First-principles data

K2AgAsCl6 (space group Fm-3m) by hybrid DFT (HSE06) => magnetization M 0.00 Bohr magnetons per atom
RbZn4AsP2 (space group R-3m) by DFT (r2SCAN) => ΔH_f -0.39 eV/atom
HfCu2Si2 (space group I4/mmm) by DFT (r2SCAN) => ΔE vs. competing phases 21 meV per atom, D(E_F) 0.21 per eV per atom
Cs4NaI3 (space group Pm-3m) by DFT (r2SCAN) => magnetization M 0.00 Bohr magnetons per atom
MgPt4Al4 (space group I4/mmm) by DFT (PBE) => computed electronic band gap 0.00 eV
LiBF4 (space group Pmn21) by DFT (r2SCAN) => ΔH_f -3.17 eV/atom [observed: LiBF4 (P3121): formation enthalpy = -1838.4 kJ/mol (298 K)]
LuPd2Ge2 (space group I4/mmm), element: Ge by PBEsol, harmonic => PBEsol rms displacement of Ge along one axis at 298 K 0.100 angstrom
PtCu (space group P4/mmm) by DFT (r2SCAN) => ΔH_f -0.15 eV/atom
Li2SrCu2P2 (space group R-3m) by hybrid DFT (HSE06) => computed electronic band gap 0.00 eV
Na6YBi3 (space group Immm) by r²SCAN+rVV10 => magnetization M 0.00 Bohr magnetons per atom
LiMg4AlP4 (space group C2/m), gap: HSE06, wavelength: 589, thickness: 500 by r²SCAN with independent particles and HSE06's gap, at long wavelengths => index of refraction n(λ → ∞) at the independent-particle level 2.86, IPA birefringence Δn(0) in the static limit 0.095
Mg4In4Sn (space group I4/mmm) by r²SCAN, from the optical spectrum => plasma frequency of the conduction electrons 7.83 eV
TlSbS2 (space group C2/c) by DFT (r2SCAN) => magnetization M 0.00 Bohr magnetons per atom
LiCuO2 (space group P21/c) by r²SCAN+rVV10 => ΔH_f -1.32 eV/atom
BaAu2In2 (space group Pnma) by DFT (r2SCAN) => calculated density 9.62 g/cm³, ΔE vs. competing phases -17 meV per atom, cohesive energy (E_coh) 3.39 eV/atom, D(E_F) 0.55 per eV per atom
TiReTc2 (space group Fm-3m) by a learned potential, on a structure that the potential relaxed and DFT didn't => MLIP-relaxed volume (no DFT relaxation) 14.55 A^3/atom, MLFF formation energy E_form of the MLFF-optimised structure without DFT re-optimisation -0.263 eV/atom, energy relative to competing phases from a machine-learning potential, on a geometry optimized with the potential but not with DFT 30 meV per atom